BEEF-vdW gives Heusler Ni$_{2}$TiIn a V/N of 15 Å³ per atom.